Hf3ZrSe3Te5 in P3m1, P = 2 GPa | N12-SX | computed energy gap 0.0 eV
Cd3Y4Fe2 in P2/m, NM calculation | SCAN+rVV10 (remark: doubtful: it includes the strain energy of another functional's geometry) | E − E_FM (reference started ferromagnetic) 418.3 meV per Fe atom
TiSi3TaC5 in P3m1 | MACE-MPA-0 (machine-learned potential) | lowest optical phonon frequency at Γ (imaginary shown as negative) 69.86 cm-1
NbIrPb in F-43m | DFT-PBEsol | formation energy from the elements -0.1 eV/atom